Calculated properties

r2SCAN run on B1 Ca1 Ga1 O4 (space group Ccc2) finished: spontaneous polarization Ps = 10.2 μC/cm², switching energy barrier ΔE (upper limit) = 3.8 meV per atom, potential-well depth of the polar phase (upper limit) = 3.8 meV per atom, upper limit of the intrinsic coercive field = 6.9 MV/cm, energy of the nonpolar reference structure relative to the polar phase = 3.8 meV per atom
r2SCAN run on Bi6TiV2O16 (space group C2) finished: spontaneous polarization Ps = 38.2 μC/cm², switching energy barrier ΔE (upper limit) = 21.1 meV per atom, potential-well depth of the polar phase (upper limit) = 21.1 meV per atom, upper limit of the intrinsic coercive field = 10.1 MV/cm, energy of the nonpolar reference structure relative to the polar phase = 21.1 meV per atom
r2SCAN+rVV10 run on Ag3VSe4 (space group P-43m) finished: spontaneous polarization Ps = 0.0 μC/cm²
r2SCAN run on Ca2BiSbO6 (space group R3) finished: spontaneous polarization Ps = 60.2 μC/cm², switching energy barrier ΔE (upper limit) = 31.9 meV per atom, potential-well depth of the polar phase (upper limit) = 13.2 meV per atom, upper limit of the intrinsic coercive field = 20.4 MV/cm, energy of the nonpolar reference structure relative to the polar phase = 13.2 meV per atom
r2SCAN run on gadolinium scandium oxide Gd3ScO6 (space group Cmc2_1) finished: spontaneous polarization Ps = 24.7 μC/cm², switching energy barrier ΔE (upper limit) = 92.0 meV per atom, potential-well depth of the polar phase (upper limit) = 92.0 meV per atom, upper limit of the intrinsic coercive field = 98.7 MV/cm, energy of the nonpolar reference structure relative to the polar phase = 92.0 meV per atom
r2SCAN run on BaGe4O9 (barium tetragermanate) (space group P321) finished: spontaneous polarization Ps = 0.0 μC/cm²
r2SCAN run on Ba2Lu2O5 (space group Ima2) finished: spontaneous polarization Ps = 29.1 μC/cm², switching energy barrier ΔE (upper limit) = 107 meV per atom, potential-well depth of the polar phase (upper limit) = 107 meV per atom, upper limit of the intrinsic coercive field = 52.6 MV/cm, energy of the nonpolar reference structure relative to the polar phase = 107 meV per atom
r2SCAN run on calcium magnesium titanium oxide CaMg2Ti2O7 (space group Cmc2_1) finished: spontaneous polarization Ps = 27.2 μC/cm², switching energy barrier ΔE (upper limit) = 63.0 meV per atom, potential-well depth of the polar phase (upper limit) = 63.0 meV per atom, upper limit of the intrinsic coercive field = 56.3 MV/cm, energy of the nonpolar reference structure relative to the polar phase = 63.0 meV per atom
r2SCAN+rVV10 run on K1 Nd1 S4 Si1 (space group P2_1) (remark: 4f levels left out) finished: spontaneous polarization Ps = 7.5 μC/cm², switching energy barrier ΔE (upper limit) = 2.8 meV per atom, potential-well depth of the polar phase (upper limit) = 2.8 meV per atom, upper limit of the intrinsic coercive field = 3.8 MV/cm, energy of the nonpolar reference structure relative to the polar phase = 2.8 meV per atom
r2SCAN run on BiMg2InO6 (space group R3) finished: spontaneous polarization Ps = 78.4 μC/cm², switching energy barrier ΔE (upper limit) = 124 meV per atom, potential-well depth of the polar phase (upper limit) = 64.0 meV per atom, upper limit of the intrinsic coercive field = 79.3 MV/cm, energy of the nonpolar reference structure relative to the polar phase = 64.0 meV per atom
r2SCAN run on Ge1 K1 N1 O1 (space group Pca2_1) finished: spontaneous polarization Ps = 34.5 μC/cm², switching energy barrier ΔE (upper limit) = 158 meV per atom, potential-well depth of the polar phase (upper limit) = 158 meV per atom, upper limit of the intrinsic coercive field = 99.4 MV/cm, energy of the nonpolar reference structure relative to the polar phase = 158 meV per atom
r2SCAN+rVV10 run on Ge1 K1 Pr1 Se4 (space group P2_1) (remark: 4f levels left out) finished: spontaneous polarization Ps = 9.3 μC/cm², switching energy barrier ΔE (upper limit) = 7.2 meV per atom, potential-well depth of the polar phase (upper limit) = 7.2 meV per atom, upper limit of the intrinsic coercive field = 6.6 MV/cm, energy of the nonpolar reference structure relative to the polar phase = 7.2 meV per atom